Simulation summary

compound; symmetry; functional; calculated energy band gap [eV]; experiment
trigonal HfMo2O8; P-31c; HSE; 4.72; -
Na12(CN2)5; C2/m; r²SCAN+rVV10; 0.00; -
HgInGaSe2S2; C2; DD-r²SCANH with spin-orbit coupling; 2.12; -
insoluble anhydrite (CaSO4); -; HSE; 8.18; -
HfGeS; P4/nmm; r²SCAN+rVV10; 0.00; -
Ba4Ti3O10; Fmm2; HSE; 3.87; -
In2Ga4Si3O15; P2_1/m; HSEsol; 4.85; -
ZnBeSi2N4; Pc; DD-r²SCANH with spin-orbit coupling; 6.89; -
YSnO2F; P4/nmm; G0W0 with spin-orbit coupling; 3.53; -
NaMgZn2InS5; P21/m; HSE; 2.62; -
Sr2Si5N8; Cc; HSE; 4.55; Sr2Si5N8 (Pmn21): optical gap 4.4 eV (approximate, reflection spectrum)
Li2Ba2Mg2Al2GeSiN8; P-4; HSEsol; 3.47; -
Fe8MoO3(PO4)(P2O7)3; P1; r²SCAN+U; 1.39; -
Mg2Ti3O8; P6_3mc; HSE; 4.48; -
CsPb26Se26F; Fm-3m; HSEsol; 0.84; -
Be2GaPN4; Pmn2_1; evGW0; 7.04; -